Simulation summary

At the r2SCAN meta-GGA level, LiNH₂SO₃ (#29) shows a 2p orbital population per N atom (occupied states) of 4.3, a DOS-weighted average of E − E_VBM over occupied N 2p states of -4.01 eV, a 1s orbital population per H atom (occupied states) of 0.5, a DOS-weighted average of E − E_VBM over occupied H 1s states of -6.73 eV, a 3p orbital population per S atom (occupied states) of 1.3 and a DOS-weighted average of E − E_VBM over occupied S 3p states of -6.37 eV.